Calculated properties

Formula; Case; Functional; Remark; Result
a-InGaZnO4 cooled at a rate of 270 × 10¹² K/s; "Zn atom (with a share of the trapped electrons; neighbours O at 1.90, 1.97 and 2.48 Å; nearest metal Zn at 2.68 Å; 1.4 Å from the defect) at an O vacancy (charge 0; the missing O was bonded to 1 In and 2 Zn; nearest metals Zn at 1.4 Å, In at 1.7 Å, Zn at 1.8 Å, In at 3.2 Å and Zn at 3.5 Å)"; LAK on r²SCAN geometries; "such values missed their lab check; a learned potential made the glass; the structure isn't a minimum in HSE06"; "quadrupole coupling C_Q of ⁶⁷Zn 42.5 MHz; field-gradient asymmetry η 0.31"
H3PO4-induced splitting of Hf(OH)2F-OHf(OH)3 (HfO2 model cluster) at its Hf–O bond under aqueous conditions; pathway other than the lowest located, new ligand first coordinates at the metal center, 3 additional waters treated explicitly, 1 molar etchant; r²SCAN-D4/SMD//B3LYP-D4; "this method missed its lab check; the vibrations don't confirm a saddle; the metal has fewer neighbors than in many solids, so may react far more easily than its film; the metal may hold too few waters; ωB97M-V's barriers on metals are below measured ones; forms with a further bridge, which can be much lower, were left out"; Gibbs energy barrier at 25 °C (largest rise from the reactants or any minimum reached first) 70.4 kJ/mol
decomposition of surface-bound AlH2I to surface-bound AlHI and hydrogen adatom on Mo(110); -; rev-vdW-DF2; -; "Al-H distance in the transition state (breaking bond) 2.16 Å; magnitude of the transition state's imaginary frequency (rigid slab) 440 cm-1; net Bader charge on the adsorbate in the transition state -0.32 e; zero-point correction to the forward barrier -0.06 eV"
the reaction TiCp(NH)* → Ti(Cp)* + NH* on N/Ti-terminated TiN(100); -; rev-vdW-DF2; this method puts whole depositions too far uphill; reaction energy (each species adsorbed separately) 2.29 eV
c-In2O3; interstitial B (B_i), [defect] = 1×10²⁰ cm⁻³, q = +3, ignoring scattering from mobile carriers; r²SCAN + T-matrix and Boltzmann transport; "this method missed its lab check on dopants that give free carriers; the defect's scattering is probably a little low"; "lattice thermal conductivity at 200 K 14.5 W/(m K); lattice thermal conductivity at 400 K 7.64 W/(m K); lattice thermal conductivity at 600 K 5.44 W/(m K)"
bare (-111)-oriented monoclinic ZrO2 surface; ordered monolayer of the carboxylic acid C19H38O2 (R-COOH → RCOO* + H*, R = octadecyl, H* on a surface anion), surface density 4.51 molecules per nm², 2 in each cell; BEEF-vdW on rev-vdW-DF2 geometries; "this kind of calculation missed its lab check; such changes were mostly too negative"; change in work function on coating (the step in the vacuum level, with no band bending) -1.20 eV
the gas-phase ion-pair formation e⁻ + Mo(CO)2(NO) → Mo(CO)(NO)⁻ + CO⁺ + e⁻; -; CCSD(T)//ωB97X-D3(BJ); "not checked against measurements; some of this molecule's thresholds have a large triples correction; spin-contaminated"; thermochemical threshold energy at 0 K 14.06 eV
low quartz (O2Si); interstitial F next to Si-site Mg (F_i–Mg_Si), charge -2, spin 1/2, about C1 symmetry, nucleus: Mg with 4 O at 1.89 to 2.19 Å and 1 F at 2.09 Å, part of the defect, 2.19 Å from the atom with the most spin; DFT-HSE06; the isotropic part lacks core polarization; "principal ²⁵Mg hyperfine value (smallest in size) 0.25 MHz; principal ²⁵Mg hyperfine value (middle in size) 1.78 MHz; principal ²⁵Mg hyperfine value (largest in size) 1.83 MHz"
amorphous Al2O3 surface with an OH density of 7.2 nm⁻²; reaction OH* + MeSH → SMe* + H2O (MeSH = methanethiol), 1.11 nm² periodic slab, gas held at 10 Pa; transition-state theory on optB88-vdW//r²SCAN+rVV10; "r2SCAN+rVV10 missed its lab check on sticking probabilities; no saddle was found; one patch of a glass that a learned potential made; the slab has a lower form"; log10 of the reaction probability per collision (250 °C) -9.3
Ti + W system (two neutral atoms in free space); lowest electronic state found, unrestricted calculation; scalar-relativistic r²SCAN; -; "net number of unpaired spins (1.3 Å apart) 0.00; net number of unpaired spins (1.4 Å apart) 0.00; net number of unpaired spins (1.5 Å apart) 2; net number of unpaired spins (1.6 Å apart) 2; net number of unpaired spins (2 Å apart) 2"
rs-MgO (16-f.u. supercell, 1 Mg replaced with Be); (111) film at +2% biaxial strain, space group Cm, pseudocubic axes a ≤ b ≤ c, single domain at 0 K and fixed strain; DFT-PBEsol; "the same calculation in r2SCAN+rVV10 missed its lab check; r2SCAN+rVV10 misses the rise in permittivity seen in real (Be,Mg)O films"; "lowest principal static permittivity 10.9; middle principal static permittivity 11.2; highest principal static permittivity 11.5"
regular Si-O bond near the interface of SiO2 on GaN(1-100); 1.3 Å into the amorphous SiO2 from interface 1, total charge 0, reaction: Si-O + H2 → Si-H + H-O; HISS + transition-state theory with a kT/h prefactor; "one path at one site in one model; not checked against measurements"; "log10 of the zero-point-corrected forward rate per second (at 125 °C) -27.6; log10 of the zero-point-corrected forward rate per second (at 400 °C) -10.8; log10 of the zero-point-corrected reverse rate per second (at 125 °C) -5.1; log10 of the zero-point-corrected reverse rate per second (at 400 °C) 2.5"
amorphous HfO2 with 6.7 OH per nm²; "reaction O-H* + HfCp(NMe2)3 → O-Hf(C5H5)(NMe2)2* + HNMe2 (HfCp(NMe2)3 = (cyclopentadienyl)tris(dimethylamido)hafnium) at a full inhibitor layer of trichloro(propyl)silane (bound by Si(nPr)Cl3 + H* → SiC3H7Cl2* + HCl; 2.5 per nm²), 1.19 nm² cell, gas at 10 Pa"; transition-state theory on HSE06-D3(BJ)//r²SCAN+rVV10; "not checked against measurements; a higher saddle may lie on the way; a spectator ligand has slipped on or left its metal; an unconfirmed saddle; one patch of a glass that a learned potential made; with estimated vibrations"; "Arrhenius activation energy of the reaction from the adsorbed state (250 °C) 2.88 eV; log10 of the rate constant of the reaction from the adsorbed state in s⁻¹ (250 °C) -19.7; log10 of the reverse rate constant in s⁻¹ (250 °C) 8.8; log10 of the reaction probability per collision (250 °C) -31.3"
S interstitial impurity inside a free-standing octahedral (1T) HfS2 monolayer; -; rev-vdW-DF2; "the same atoms are lower as another defect; depends on the cell's size; not checked against measurements"; binding energy of the free neutral atom to the sheet (positive if bound) -0.40 eV
wurtzite AlN:Hf with 18.8% cation-site substitution and 6.25% of cation sites vacant for charge compensation; cell and ions relaxed to zero stress, single Al36Hf9N48 SQS cell; DFT (LDA); the same calculation in r2SCAN+rVV10 missed its lab check; "optical permittivity perpendicular to c 5.16; optical permittivity along c 5.48"
substitutional Ga on the B site (Ga_B) in freestanding monolayer h-BN; -; DFT-HSE06; such sites, shapes and spins missed their lab check; "net spin moment (charge 0) 0.0 μB; distance from the Ga atom to its nearest neighbour, N (charge 0) 1.77 Å; Bader charge of the Ga atom (charge 0) 1.69 e; net spin moment (charge -1) 1 μB; distance from the Ga atom to its nearest neighbour, N (charge -1) 1.88 Å; Bader charge of the Ga atom (charge -1) 1.13 e"
the aqueous oxidation of the Si-Si bond of SiH2(OH)-SiH(SiH3)2 (a cluster model of silicon) by HO2⁻; 3 further explicit waters, etchant at 1 mol/L, multistep oxidation; ωB97M-V/C-PCM//B3LYP-D4; this method missed its lab check; "Gibbs energy barrier at 25 °C (largest rise from the reactants or any minimum reached first) 27.4 kJ/mol; log10 of the Eyring rate per bond in s⁻¹ (25 °C, 1 mol/L of etchant) 8.0"
substitutional Hf on one Si site 4.5 Å below the Si-terminated CoSi2(111) surface; -; BEEF-vdW on rescaled rev-vdW-DF2 geometries; "the same calculation in rev-vdW-DF2 missed its lab check on pure metals; the thin clean slab is slightly more stable with its upper planes slid"; "substitution energy (Hf taken from solid Hf, Si returned to solid Si) 0.43 eV; segregation energy (from the like site 6.1 Å deep, negative if this site is favored) -0.02 eV"
gas-phase reaction TiCp2Me2 → TiCpMe2 + Cp; -; a collision-limit estimate on r²SCAN-D4//PBE0-D3(BJ); not checked against measurements; "log10 of an upper bound on the high-pressure rate constant in s⁻¹ (200 °C) -12.4; log10 of an upper bound on the high-pressure rate constant in s⁻¹ (300 °C) -6.4; log10 of an upper bound on the high-pressure rate constant in s⁻¹ (400 °C) -2.2"
a-ZrSiO4; reaction Zr-O + H2O → Zr-OH + H-O of one molecule with one Zr-O bond, in the product state for one representative 2.12 Å Zr–O bond, attacked Zr initially coordinated by 7 O, leaving O by 3 Zr at 109° and 132° to that bond; r²SCAN+rVV10; "a learned potential made the glass; other bonds change too; the attacked bond doesn't fully break"; "distance from the attacked Zr to the leaving O 2.12 Å; distance from the attacked Zr to the molecule's O 2.24 Å; distance from the molecule's O to the transferred H 3.11 Å; distance from the leaving O to the transferred H 0.98 Å"
surface reaction MoO2I2(a) → MoOI2(a) + O(a) on the Si termination of hexagonal MoSi2(10-11); -; harmonic transition-state theory on RPBE//rev-vdW-DF2; it probably has a faster way to split; "log10 of the forward rate constant in s⁻¹ (200 °C) 6.9; log10 of the forward rate constant in s⁻¹ (300 °C) 8.0; log10 of the forward rate constant in s⁻¹ (400 °C) 8.8; log10 of the backward rate constant in s⁻¹ (300 °C, per site at unit coverages) 2.4; log10 of the reaction probability per collision from the gas (300 °C) 0.0"
substitutional Y on the Hf site with a paired O vacancy at the 180° domain boundary on the (100) plane in polar Pca2₁ HfO2; same tetragonal distortion in both domains, no polar-layer offset, q = +1, complex at nonpolar parent coordinates (0, 0, 0) and (0.25, -0.25, -0.25), 3-coordinate O site, 51 Å² of DW per complex, DW motion without O leaving its cation tetrahedron; r²SCAN on r²SCAN+rVV10 geometries; "not checked against measurements; depends on the cell's width"; barrier for the same area of wall without the defect 0.321 eV
tetragonal O3PbTi; O-site N (NO), Wyckoff position 2c, coordinated by 2 Ti at an average distance of 1.97 Å; DFT-r2SCAN; -; "Bader charge of the N atom (defect charge +2) -0.52 e; Bader charge of the N atom (defect charge -1) -1.51 e"
(111) facet of CdF2; reaction Cd* + F* + CH3COOH(g) → Cd(CH3COO)* + HF(g) at a top Cd atom (originally bonded to 7 F), in-plane supercell area: 1.50 nm2; r²SCAN+rVV10; not checked against measurements; reaction energy of the ligand's uptake -0.30 eV